Crystal	Symmetry	Method	Remark	Result	experiment
As<sub>3</sub>PRh<sub>4</sub>Ti<sub>4</sub>	P-43m	DFT-PBEsol	doubtful	average electronic part of the relative permittivity 18.34; n<sub>avg</sub> (long-wavelength limit, mean over directions) 4.282	-
BiSb<sub>2</sub>ScSe<sub>6</sub>	Cm	SG4	doubtful	average electronic part of the relative permittivity 14.85; n<sub>avg</sub> (long-wavelength limit, mean over directions) 3.854	-
Ca<sub>3</sub>O<sub>5</sub>S	Imm2	DFT-PBEsol	-	average electronic part of the relative permittivity 3.907; n<sub>avg</sub> (long-wavelength limit, mean over directions) 1.977	-
Cl<sub>6</sub>CsNaRbY	F-43m	DFT-PBEsol	-	average electronic part of the relative permittivity 2.790; n<sub>avg</sub> (long-wavelength limit, mean over directions) 1.670; birefringence n<sub>∥</sub> − n<sub>⊥</sub> relative to the optic axis 0.000	-
Ca<sub>3</sub>Ga<sub>3</sub>Hf<sub>2</sub>Ir<sub>3</sub>Ti	Imm2	DFT-PBEsol	doubtful	average electronic part of the relative permittivity 23.32; n<sub>avg</sub> (long-wavelength limit, mean over directions) 4.830	-
LaSSe<sub>2</sub>Yb	Cmc2<sub>1</sub>	SOGGA	doubtful	average electronic part of the relative permittivity 8.729; n<sub>avg</sub> (long-wavelength limit, mean over directions) 2.954	-
La<sub>5</sub>Lu<sub>3</sub>O<sub>28</sub>Si<sub>8</sub>	P1	r²SCAN+D3(BJ)-ATM	-	average electronic part of the relative permittivity 3.353; n<sub>avg</sub> (long-wavelength limit, mean over directions) 1.831	-
AsB<sub>3</sub>PSb	Cm	DFT-PBEsol	doubtful	average electronic part of the relative permittivity 10.56; n<sub>avg</sub> (long-wavelength limit, mean over directions) 3.250	-
cubic rubidium cadmium trifluoride	-	DFT-PBEsol	-	average electronic part of the relative permittivity 2.455; n<sub>avg</sub> (long-wavelength limit, mean over directions) 1.567; birefringence n<sub>∥</sub> − n<sub>⊥</sub> relative to the optic axis 0.000	-
Al<sub>3</sub>AsPSb	C222<sub>1</sub>	DFT-PBEsol	doubtful	average electronic part of the relative permittivity 10.27; n<sub>avg</sub> (long-wavelength limit, mean over directions) 3.205	-
Rb6BiAsS8	P-43m	DFT-PBEsol	doubtful	average electronic part of the relative permittivity 4.333; n<sub>avg</sub> (long-wavelength limit, mean over directions) 2.082	-
Ag<sub>3</sub>AsO<sub>8</sub>PSc	Cm	DFT-PBEsol	-	average electronic part of the relative permittivity 4.466; n<sub>avg</sub> (long-wavelength limit, mean over directions) 2.113	-
Mg3ZnC4N8	R-3m	DFT-PBEsol	-	average electronic part of the relative permittivity 3.798; n<sub>avg</sub> (long-wavelength limit, mean over directions) 1.949; birefringence n<sub>∥</sub> − n<sub>⊥</sub> relative to the optic axis 0.628	-
Ca<sub>3</sub>HfN<sub>6</sub>Sn<sub>2</sub>	C2/m	DFT-PBEsol	-	average electronic part of the relative permittivity 7.922; n<sub>avg</sub> (long-wavelength limit, mean over directions) 2.815	-
H<sub>12</sub>Li<sub>3</sub>NaO<sub>24</sub>Si<sub>8</sub>	P1	r²SCAN+D3(BJ)	-	average electronic part of the relative permittivity 2.345; n<sub>avg</sub> (long-wavelength limit, mean over directions) 1.531	-
Cl<sub>6</sub>CsFrTe	F-43m	DFT-PBEsol	-	average electronic part of the relative permittivity 3.406; n<sub>avg</sub> (long-wavelength limit, mean over directions) 1.845; birefringence n<sub>∥</sub> − n<sub>⊥</sub> relative to the optic axis 0.000	-
NaO<sub>12</sub>Sr<sub>4</sub>Ta<sub>3</sub>	Im-3m	DFT-PBEsol	-	average electronic part of the relative permittivity 4.589; n<sub>avg</sub> (long-wavelength limit, mean over directions) 2.142; birefringence n<sub>∥</sub> − n<sub>⊥</sub> relative to the optic axis 0.000	-
CsRbBr2F2	Cmcm	DFT-PBEsol	-	average electronic part of the relative permittivity 2.922; n<sub>avg</sub> (long-wavelength limit, mean over directions) 1.709	-
Al5As3PSb	Cm	DFT-PBEsol	doubtful	average electronic part of the relative permittivity 9.950; n<sub>avg</sub> (long-wavelength limit, mean over directions) 3.154	-
Zr2GeSiO8	P2/m	DFT-PBEsol	-	average electronic part of the relative permittivity 4.767; n<sub>avg</sub> (long-wavelength limit, mean over directions) 2.183	-
lithium metaaluminate (LiAlO<sub>2</sub>)	R3m	DFT (r2SCAN)	-	average electronic part of the relative permittivity 2.865; n<sub>avg</sub> (long-wavelength limit, mean over directions) 1.693; birefringence n<sub>∥</sub> − n<sub>⊥</sub> relative to the optic axis -0.047	LiAlO2 (phase not stated): refractive index 1.6223 (at 589 nm, middle principal value)
Au<sub>4</sub>CsO<sub>4</sub>Rb<sub>3</sub>	Imm2	DFT-PBEsol	-	average electronic part of the relative permittivity 4.046; n<sub>avg</sub> (long-wavelength limit, mean over directions) 2.011	-
KLiNb<sub>2</sub>O<sub>6</sub>	R3	DFT-PBEsol	-	average electronic part of the relative permittivity 3.634; n<sub>avg</sub> (long-wavelength limit, mean over directions) 1.906; birefringence n<sub>∥</sub> − n<sub>⊥</sub> relative to the optic axis -0.459	-
MgNiO<sub>3</sub>	R-3	DFT-PBEsol	doubtful	average electronic part of the relative permittivity 9.383; n<sub>avg</sub> (long-wavelength limit, mean over directions) 3.063	-